{"formula": "reaction RuF2(g) → RuF(g) + F(g)", "xc": "r²SCAN-D4//ωB97X-D3(BJ)", "remark": "not checked against measurements", "bond dissociation energy (BDE) at 0 K [eV]": 5.44}
{"formula": "ring cleavage of surface-bound cyclo[CH(O)CHCHCHCH] to give the open-chain species CHCHCHCHCHO* on Ir(111)", "xc": "r²SCAN+rVV10//rev-vdW-DF2", "remark": "not checked against measurements", "energy of reaction with all species adsorbed separately [eV]": -0.17}
{"formula": "La-doped wurtzite ZnO with La on 12.5% of cation sites and charge-compensating vacancies on 6.25% of cation sites", "case": "zero pressure, one Zn39La6O48 SQS, single-domain state", "xc": "DFT-HSE06", "remark": "the same calculation in r2SCAN+rVV10 missed its lab check", "effective thin-film piezoelectric constant d33,f, clamped in plane, along c [pm/V]": 6.63}
{"formula": "β-Ga2O3", "sg": "C2/m", "case": "C on O's site next to a vacancy of O, in its lowest form at each charge", "xc": "DD-r²SCAN", "remark": "its two charges lie on unlike sites or axes; not checked against measurements", "E(+2/0) - E_VBM [eV]": 3.48, "pressure dependence of the (+2/0) level above EV, d(ET − EV)/dP [meV/GPa]": 8, "linear pressure coefficient of E_CBM − ε(+2/0) [meV/GPa]": 37}
{"formula": "one Al adatom on free-standing monolayer 1H-MoS2 with two S vacancies, one per face at the closest possible separation, under 2% biaxial tensile strain", "xc": "RPBE on r²SCAN+rVV10 geometries", "remark": "the same calculation in r2SCAN+rVV10 missed its lab check", "binding strength at the deepest site, measured from the isolated atom (positive if bound) [eV]": 2.07, "energy of the transition state for crossing the sheet, with the free atom as zero [eV]": -0.17, "energy at the most stable site relative to an adatom on the pristine sheet [eV]": -0.78, "energy of the penetration transition state referenced to the adatom on the pristine sheet [eV]": 1.13}
{"formula": "H-covered Si(001)-(2×1) whose reaction site has one C atom directly underneath", "case": "reaction Si2H6(g) + H* → SiH3* + SiH4(g) (exchange with a surface group; the molecule's Si atom gives one of its own H atoms to the leaving group, and takes the surface's) at a surface Si atom, lateral cell area of 2.36 nm²", "xc": "r²SCAN+rVV10", "remark": "not checked against measurements", "adsorption energy before reaction, E(adsorbed) − E(separated) [eV]": -0.30, "ΔE_rxn from the separated reactants to the separated products [eV]": -0.16, "ΔE_rxn from the separated reactants to the adsorbed products, prior to desorption [eV]": -0.31, "product desorption energy [eV]": 0.16}
{"formula": "α-cristobalite SiO2(101) with single silanols (one OH per surface Si) at 4.9 per nm²", "case": "reaction O-Ru(EtCp)* + O3 → O-Ru(EtCpO3)* (oxidant's insertion; following O-H* + Ru(EtCp)(dmpd) → O-Ru(EtCp)* + Hdmpd; the grafted Ru is bonded to one O and one OH of the surface; dmpd = 2,4-dimethylpentadienyl), lateral cell area of 1.63 nm²", "xc": "rev-vdW-DF2//r²SCAN+rVV10", "remark": "not checked against measurements; a spin crossing wasn't calculated; its electronic state is in doubt; one determinant describes ozone poorly", "apparent activation energy (TS relative to the separated reactants) [eV]": -0.21, "activation energy of the reverse reaction [eV]": 0.62}
{"formula": "amorphous InGaZnO_x (In/Ga/Zn molar ratio 3/1/2)", "case": "O atom (neighbours Ga at 1.89 Å (which has 4 O), In at 2.19 Å (4 O), In at 2.20 Å (6 O), In at 2.57 Å (5 O); 3.39 Å from the defect) at an O vacancy (charge +1; the missing O was bonded to 1 In, 1 Ga and 2 Zn; nearest metals Ga at 1.8 Å, In at 2.0 Å, Zn at 2.6 Å, Zn at 2.8 Å and Zn at 2.9 Å)", "xc": "LAK on r²SCAN geometries", "remark": "a learned potential made the glass; the structure isn't a minimum in HSE06; this form is never the stable one in HSE06", "s-projected atomic spin population (PAW sphere) [electrons]": 0.005, "p spin population ρp inside the atom's PAW sphere [electrons]": 0.061}
{"formula": "amorphous InGaZnO4 of low density (5.24 g/cm³)", "case": "Zn atom (bonded to 4 O at 1.94 to 2.07 Å), defect-free, quenched sample 4", "xc": "DFT-r2SCAN", "remark": "such values missed their lab check; a learned potential made the glass", "QCC C_Q for Zn-67 [MHz]": 20.3, "electric-field-gradient (EFG) asymmetry η": 0.62}
{"formula": "an O vacancy with added N near the interface of amorphous SiO2 on amorphous InGaZnO4", "case": "2.2 Å into the amorphous InGaZnO4 from interface 1", "xc": "HISS", "remark": "one site in one model; a metastable level in HSE06; includes a wider rearrangement of the stack; the same calculation in HSE06 missed its lab check", "+1/0 CTL referenced to the VBM of amorphous InGaZnO4 [eV]": 1.87}
{"formula": "ScAl3", "sg": "Pm-3m", "case": "Nb solute, Δμi ≤ 0 and vacancy E_f ≥ 0 as the only bounds on the rich limits, no limits from other compounds", "xc": "RPBE on r²SCAN geometries", "remark": "the same calculation in r2SCAN missed its lab check; this route is in doubt", "activation energy for Al-vacancy-mediated diffusion at equilibrium under Al-rich conditions, referenced to the most stable site [eV]": 4.56, "activation energy for Al-vacancy-mediated diffusion at equilibrium under Sc-rich conditions, referenced to the most stable site [eV]": 1.98}
{"formula": "aqueous-phase conversion of [Al(H2O)6]³⁺ to [AlBr(H2O)5]²⁺ by coordination of Br⁻ and loss of H2O", "xc": "ωB97M-V/C-PCM//B3LYP-D4 with no outer waters", "remark": "the same calculation in ωB97M-V/SMD missed its lab check", "log₁₀ K_bind (25 °C)": 3.6}
{"formula": "CuZr5Sb3", "sg": "P63/mcm", "case": "r2SCAN-optimized geometry", "xc": "LAK + Boltzmann transport with a constant relaxation time", "remark": "the same calculation in r2SCAN missed its lab check on Hall coefficients for a constant mean free path; so anisotropic that a polycrystal's value can lie far from the mean", "initial slope dρ_H/dB of the ordinary Hall resistivity for B ∥ a at 295 K (negative if electron-like) [×10⁻¹⁰ m³/C]": 5.26, "ordinary part of the weak-field Hall coefficient at 295 K for H//c (RH < 0 if electron-like) [×10⁻¹⁰ m³/C]": -17.4, "ordinary ⟨RH⟩ (295 K, B → 0, orientation average) [×10⁻¹⁰ m³/C]": -2.30}
{"formula": "Mn at the grain boundary of a Σ5 (001) twist bicrystal of fcc Rh", "case": "substituted for Rh, areal solute concentration 2.77 atoms/nm²", "xc": "LDA + Landauer transport", "remark": "the same calculation in r2SCAN missed its lab check on pure metals' clean boundaries; what a magnetic solute adds depends strongly on the functional; may not be converged", "solute-induced increase in specific grain boundary resistance [fΩ m²]": 0.080, "resistance-area product [fΩ m²]": 0.500, "mean reflection coefficient for electrons [%]": 54.2, "Landauer G/A [×10¹⁵ S/m²]": 1.084}
{"formula": "ReAl6", "sg": "Cmcm", "case": "substitutional Re on the Al sublattice paired with a single Al vacancy", "xc": "DFT-PBEsol", "remark": "the same calculation in r2SCAN missed its lab check on diffusion in compounds", "defect formation energy (effective), E_f^eff, for the on-stoichiometry crystal at 300 °C [eV]": 3.03}
{"formula": "TlPd5P", "sg": "P4/mmm", "case": "r2SCAN-optimized geometry", "xc": "HSE06 + Boltzmann transport with a constant mean free path", "remark": "not checked against measurements", "transverse orbital magnetoresistance Δρ/ρ at Bλ = 100 T nm (averaged over three axes) [%]": 1.0, "transverse orbital magnetoresistance Δρ/ρ at Bλ = 1000 T nm (averaged over three axes) [%]": 37, "ordinary (orbital) longitudinal magnetoresistance averaged over three axes at a field–mean-free-path product of 100 T nm [%]": 0.27, "ordinary (orbital) longitudinal magnetoresistance averaged over three axes at a field–mean-free-path product of 1000 T nm [%]": 9.4}